First-principles data

Crystal & Space group & Functional & Remark & First-shell ⟨d⟩ at the Au site [Å] \\
\hline
AuV & #10 & DFT (r2SCAN) & doubtful: the result may have an error that comes from the set-up or the analysis & 2.841 \\